Computed values

compound, system, theory, remark, result
a-InGaZnO4 (6.9 OH/nm²), "surface In atom (bonded to 5 O, and to Cl of the adsorbate; 1.2 Å below the adsorbate-free surface's top heavy atom) beside intact adsorbed TaCl5, θ = 0.86 nm⁻²", r²SCAN ΔSCF on r²SCAN+rVV10 geometries, "its lab check passed, but had no case like this; one small patch, and a learned potential made the glass; the surface is metastable, as it has a lower form; at best metastable, as a reacted form is lower; a bond of the surface opens", core-level In 3d5/2 binding-energy shift (relative to the substrate's own line) 0.46 eV; initial-state part of the In 3d5/2 shift (relative to the substrate's own line) 0.33 eV; final-state (screening) part of the In 3d5/2 shift (relative to the substrate's own line) 0.13 eV
adsorbate-free In2O3(111) in the bixbyite structure, surface In atom (bonded to 6 O; 0.8 Å below the surface's top heavy atom), PBEsol ΔSCF on r²SCAN+rVV10 geometries, -, core-level In 3d5/2 binding-energy shift (relative to the substrate's own line) -0.44 eV
clean InP(110), "surface In atom (bonded to 3 P, and to O of the adsorbate; 0.5 Å below the adsorbate-free surface's top heavy atom) beside intact adsorbed acetic acid, θ = 0.68 nm⁻²", PBEsol ΔSCF on r²SCAN+rVV10 geometries, "its lab check passed, but had no case like this", core-level In 3d5/2 binding-energy shift (relative to the substrate's own line) 0.09 eV
(0001) face of ruthenium with 25% of its hcp hollows filled by oxygen in a 2×2 superstructure, "In atom (bonded to 3 Ru of the surface) of reacted InCl3 (split into In (on Ru) and 3 × Cl (on Ru)), θ = 0.99 nm⁻²", PBEsol ΔSCF on r²SCAN+rVV10 geometries, not checked against measurements; other products may be lower, "core-level In 3d5/2 binding-energy shift (relative to In bonded to 3 Cl in gaseous InCl3, after adding the adsorbate-free surface's work function) -3.94 eV"